Calculated properties

hydroxyl-terminated wurtzite ZnO(0001) with bridging OH at a surface density of 5.6 nm⁻², surface Zn atom (bonded to 4 O; 1.2 Å below the adsorbate-free surface's top heavy atom; one of 4 alike) beside reacted Si2Cl6 (split into Cl5Si2 (on O) and Cl (on Zn)), coverage 0.92 per nm² by PBEsol ΔSCF on r²SCAN+rVV10 geometries (remark: its lab check passed, but had no case like this; the slab has an unscreened polarization field; the slab's own field lowers the top's lines by roughly 0.2 eV against the substrate's; other products may be lower) → E_B(Zn 2p3/2) − E_B(substrate Zn 2p3/2) 0.32 eV